First-principles data

Compound & Space group & Functional & Remark & Electronic density of states near the Fermi level (within about 0.4 eV) [states/eV per atom] \\
\hline
Re2Al & I4/mmm & DFT (PBEsol) & doubtful: it relaxed to a cell whose proportions differ from the given one's by over 8% & 0.434 \\